DFT-r2SCAN gives Mg5Ni6In (Cmmm) a Fermi-level density of states of 0.34 per eV per atom.